DFT results

At the DFT (PBEsol) level, Co2NiGa3 (P-3m1) shows a magnetic moment of 0.14 μB per atom. At the HSE06 hybrid DFT level, the (010) surface of Au3Ag2CuIn2 (Cm) (6.0 Å film) shows a workfunction of 4.37 eV. According to r2SCAN meta-GGA, Pt2Al3 (P-3m1) has a unit-cell parameter a of 4.212 angstrom and a cell length c of 5.186 angstrom. In experiments on it, a = 4.208, c = 5.172 Å (Ni2Al3 type). At the DFT (PBEsol) level, SrMgPdAg (R3m) shows a lowest ω_opt(Γ) (< 0 if imaginary) of 85.08 cm-1. According to HSE06 hybrid DFT, NbW4CN4 (P3m1) has an enthalpy of formation of -0.27 eV atom⁻¹. At the evGW0@r2SCAN level, a chromium atom occupying a gallium lattice site (Cr_Ga) in alpha-gallium(III) oxide (1 in every 16 substituted) shows a calculated maximum gap around the Fermi energy of 3.774 eV and a calculated occupied-unoccupied gap of 3.774 eV. When undoped Ga2O3 (α, corundum, R-3c) is measured, the band gap is 5.1 eV. According to DFT (PBEsol), CsFe2SbP (Cmcm) has a mean density of states in a window of roughly ±0.4 eV centred on EF of 0.849 states/eV per atom, a spin polarization near the Fermi level of -53.66 % and a maximum local spin moment of 0.729 Bohr magnetons. At the HSE06 hybrid DFT level, a (11-20)-oriented surface of NaCd4As3 (R-3m) (slab thickness = 4.4 Å) shows a calculated lowest direct bandgap of 1.192 eV. According to MACE-MPA-0+D3(BJ) (machine-learned potential), magnesium tin nitride (MgSnN2) (I-42d) has a bulk modulus K of 143 GPa. At the OFR2 level, Ca2RhIn3 (R-3m) shows a mean density of states in a window of roughly ±0.4 eV centred on EF of 0.522 states/eV per atom. According to r2SCAN meta-GGA, the (010) surface of SrRhBi (P21/m) (6.8 Å film) has a surface energy of 0.92 J m-2. According to DFT (PBEsol), a neutral Ba vacancy (site 1 of 2) in Ba6PtAu2Zn (R3) (30-atom cell, from the pure elements) has a defect formation energy of 1.39 eV.